First-principles data

r2SCAN predicts that In3 N3 Sc4 V2 (C2/c) has a field gradient Vzz (V) of 2.08 ×10²¹ V/m², a field gradient's asymmetry (V) of 0.45, a quadrupole coupling size (V) of 2.62 MHz and a highest NQR line (V) of 0.549 MHz.
r2SCAN predicts that B1 C1 Co1 Pu1 (P4/nmm) has a field gradient Vzz (Co) of 7.10 ×10²¹ V/m², a field gradient's asymmetry (Co) of 0.00, a quadrupole coupling size (Co) of 72.1 MHz, a highest NQR line (Co) of 15.5 MHz, a field gradient Vzz (B) of -0.87 ×10²¹ V/m² and a field gradient's asymmetry (B) of 0.02.